crystal & case & method & remark & Gibbs energy of the product complex relative to the separated reactants (25 °C) [kJ/mol] \\
\hline
In–P bond cleavage in In(OH)2(H2O)-PH2 (a cluster model of InP) by HCl in aqueous solution & 3 more waters included explicitly, 1 mol dm⁻³ etchant with its components already associated, metal first takes up the new ligand & DLPNO-CCSD(T)/CBS//B3LYP-D4 plus ωB97M-V/SMD solvation & this method missed its lab check; includes the metal's uptake of water; the metal may hold too few waters & -48.3 \\
aqueous cleavage of the Sn-O bond of Sn(OH)3-OGa(OH)2(H2O) (a cluster model of an oxide of In, Ga, Zn or Sn, such as IGZO or ITO) by HCl & 3 more waters included explicitly, 1 mol dm⁻³ etchant with its components already associated, metal first takes up the new ligand & ωB97M-V/SMD//B3LYP-D4 & this method missed its lab check; includes the metal's uptake of water; the metal may hold too few waters; forms with a further bridge, which can be much lower, were left out & -73.9 \\
H3PO4-induced splitting of the Si–N bond in a water-solvated silicon nitride cluster (Si(NH2)3-NHSi(NH2)3) & 3 extra explicit H2O, [etchant] = 1 M, associative pathway & r2SCAN-D4/SMD//B3LYP-D4 & this method missed its lab check & -125.4 \\
the aqueous cleavage of the Si-H bond of Si(SiH3)F2-H (a cluster model of silicon) by HF2⁻ & 3 further explicit waters, etchant at 1 mol/L, associative path & ωB97M-V/C-PCM//B3LYP-D4 & this method missed its lab check & -115.3 \\
aqueous cleavage of the Si-O bond of Si(OPO(OH)2)(OSiH3)2-OSiH3 (a cluster model of SiO2) by HF with H3O⁺ & associative reaction path, 1 M etchant as a preformed complex, 3 added explicit waters & PBE0-D3(BJ)/SMD//B3LYP-D4 & this method missed its lab check & -9.4 \\
Si(OH)-Si bond cleavage on model Si(100) (under the dimer of a Si9 cage, H caps, etchant: HF2⁻, solvent: water) & 3 extra explicit H2O, [etchant] = 1 M, associative pathway & ωB97M-V/SMD//B3LYP-D4 & this method missed its lab check & -73.6 \\
HF-mediated splitting of the Ti–O bond in the Ti(OH)3-OSi(OH)3 cluster model of titanium silicate in aqueous media & pathway with the entering group first bound to the metal, at 1 M etchant with 3 more explicit waters & PBE0-D3(BJ)/SMD//B3LYP-D4 & this method missed its lab check; includes the metal's uptake of water; the metal may hold too few waters; forms with a further bridge, which can be much lower, were left out & -7.1 \\
Ge-O hydrolysis step in acidic wet etching of GeO2 (modeled by the GeCl(OH)2-OGeH3 cluster) with aqueous H3O⁺ & 3 extra explicit H2O, [etchant] = 1 M, associative pathway & ωB97M-V/SMD//B3LYP-D4 & this method missed its lab check & 32.7 \\
HF2⁻-mediated Ge–Si bond scission in the SiGe model cluster Ge(OH)3-SiH3 in water & 3 extra explicit H2O, [etchant] = 1 M, associative pathway & PBE0-D3(BJ)/SMD//B3LYP-D4 & this method missed its lab check & 9.5 \\
HF2⁻-mediated Ge–O bond scission in the GeO2 model cluster Ge(OH)3-OGe(OH)3 in water & 3 extra explicit H2O, [etchant] = 1 M, associative pathway & ωB97M-V/C-PCM//B3LYP-D4 & this method missed its lab check & 4.1 \\
the aqueous cleavage of the Hf-O bond of Hf(OH)3-OHf(OH)3 (a cluster model of HfO2) by H2PO4⁻ & 3 further explicit waters, etchant at 1 mol/L, a path on which the metal first binds the new group & LC-ωPBE-D3(BJ)/SMD//B3LYP-D4 & this method missed its lab check; includes the metal's uptake of water; the metal may hold too few waters; forms with a further bridge, which can be much lower, were left out & -69.7 \\
aqueous-phase reaction of HF2⁻ with Ge(OH)3-GeH3 (Ge cluster model) that breaks the Ge-Ge bond & 3 extra explicit H2O, [etchant] = 1 M, associative pathway & r2SCAN-D4/SMD//B3LYP-D4 & this method missed its lab check & -14.2 \\
aqueous Si-N acid hydrolysis of Si(NHSiH3)2(NH2)-NH2 (SiN cluster model) with H3O⁺ & 3 extra explicit H2O, [etchant] = 1 M, associative pathway & DLPNO-CCSD(T)/CBS//B3LYP-D4 plus ωB97M-V/SMD solvation & this method missed its lab check & -91.2 \\
hydrolytic B-O cleavage of B(OH)F-OSi(OH)3 (a cluster representing borosilicate glass) by liquid water & +3 explicit H2O, pure H2O, associative & ωB97M-V/C-PCM//B3LYP-D4 & this method missed its lab check & 16.0 \\
aqueous scission of the silicon–oxygen bond in Si(OH)F2-OSi(OH)3 (a molecular model for SiO2) by HF in the presence of H3O⁺ & associative reaction path, 1 M etchant as a preformed complex, 3 added explicit waters & ωB97M-V/C-PCM//B3LYP-D4 & this method missed its lab check & 36.8 \\
cleavage of the Si–Ge bond by aqueous F⁻ in the Si(GeH3)2F-GeH3 cluster model of SiGe & 3 extra explicit H2O, [etchant] = 1 M, associative pathway & r2SCAN-D4/SMD//B3LYP-D4 & this method missed its lab check & -65.0 \\
Si–N hydrolysis of SiH2(NH2)-NHSiH3 (H-rich nitride/polysilazane cluster model) in pure water & +3 explicit H2O, pure H2O, associative & ωB97M-V/SMD//B3LYP-D4 & this method missed its lab check & -35.1 \\
F⁻-induced scission of the Ti–O bond of Ti(OH)3-OSi(OH)3 (a model cluster for Ti silicate) in water & pathway with the entering group first bound to the metal, at 1 M etchant with 3 more explicit waters & ωB97M-V/SMD//B3LYP-D4 & this method missed its lab check; includes the metal's uptake of water; the metal may hold too few waters; forms with a further bridge, which can be much lower, were left out & -0.1 \\
HF2⁻-mediated In–O bond scission in the In2O3 model cluster InF2(H2O)-OIn(OH)2(H2O) in water & pathway with the entering group first bound to the metal, at 1 M etchant with 3 more explicit waters & r2SCAN-D4/SMD//B3LYP-D4 & this method missed its lab check; includes the metal's uptake of water; the metal may hold too few waters; forms with a further bridge, which can be much lower, were left out & -77.9 \\
NH3-assisted hydrolysis of the Si–F bond in Si(OH)3-F in aqueous solution & 3 extra explicit H2O, [etchant] = 1 M, associative pathway & DLPNO-CCSD(T)/CBS//B3LYP-D4 plus ωB97M-V/SMD solvation & this method missed its lab check & 9.2 \\
OH⁻-mediated Ge–Si bond scission in the SiGe model cluster GeH(OH)2-SiH3 in water & 3 extra explicit H2O, [etchant] = 1 M, associative pathway & ωB97M-V/SMD//B3LYP-D4 & this method missed its lab check & -23.9 \\
aqueous cleavage of the Si-O bond of Si(CH2SiH3)(OH)2-OSiH3 (a cluster model of a low-k film or a silane's monolayer) by HF2⁻ & 3 extra explicit H2O, [etchant] = 1 M, associative pathway & LC-ωPBE-D3(BJ)/SMD//B3LYP-D4 & this method missed its lab check & 20.1 \\
aqueous cleavage of the Si-Si bond of SiH(NH2)2-SiH3 (a cluster model of silicon-rich nitride) by OH⁻ & 3 extra explicit H2O, [etchant] = 1 M, associative pathway & ωB97M-V/SMD//B3LYP-D4 & this method missed its lab check & -103.7 \\
H3PO4-induced splitting of the Si–N bond in a water-solvated silicon nitride cluster (Si(NHSiH3)(NH2)2-NHSiH3) & 3 extra explicit H2O, [etchant] = 1 M, associative pathway & LC-ωPBE-D3(BJ)/SMD//B3LYP-D4 & this method missed its lab check & -57.2 \\
wet-etch reaction in which aqueous HF2⁻ breaks the Si-Si bond of silicon modeled as a SiH2(OH)-SiH3 cluster & 3 extra explicit H2O, [etchant] = 1 M, associative pathway & ωB97M-V/C-PCM//B3LYP-D4 & this method missed its lab check & -111.5 \\
aqueous cleavage of the Si-Sb bond of SiH2(OH)-SbH2 (a cluster model of antimony-doped silicon) by F⁻ & 3 extra explicit H2O, [etchant] = 1 M, associative pathway & PBE0-D3(BJ)/SMD//B3LYP-D4 & this method missed its lab check & -22.0 \\
Zr(OH)3-NH2 + HF2⁻ reaction in water (Zr–N cleavage, cluster model of an oxidized Zr nitride surface) & pathway with the entering group first bound to the metal, at 1 M etchant with 3 more explicit waters & LC-ωPBE-D3(BJ)/SMD//B3LYP-D4 & this method missed its lab check; includes the metal's uptake of water; the metal may hold too few waters & -144.6 \\
SiH(OH)-Si + OH⁻ reaction in water (Si–Si cleavage, (100)-like edge of the H-capped Si10 cage) & 3 extra explicit H2O, [etchant] = 1 M, associative pathway & PBE0-D3(BJ)/SMD//B3LYP-D4 & this method missed its lab check & -63.2 \\
aqueous-phase Si–O bond scission in the SiO2 cluster model Si(OH)2F-OSiH3 by HF in the presence of acetic acid & associative reaction path, 1 M etchant as a preformed complex, 3 added explicit waters & ωB97M-V/SMD//B3LYP-D4 & this method missed its lab check & 17.1 \\
aqueous Ge-O scission with H2O2 as the etching species (no O-O cleavage, Ge(OH)3-OGeH3 cluster for GeO2) & 3 extra explicit H2O, [etchant] = 1 M, associative pathway & ωB97M-V/SMD//B3LYP-D4 & this method missed its lab check & 39.6 \\
cleavage of the Ge–Ge bond in GeF3-GeH3 (Ge cluster model) by F⁻ in aqueous solution & 3 extra explicit H2O, [etchant] = 1 M, associative pathway & ωB97M-V/SMD//B3LYP-D4 & this method missed its lab check & -11.8 \\
aqueous cleavage of the Si-O bond of SiF2-O in the ring SiF2O(SiH2O)3 (a cluster model of SiO2) by water & +3 explicit H2O, pure H2O, associative & ωB97M-V/C-PCM//B3LYP-D4 & this method missed its lab check & 28.9 \\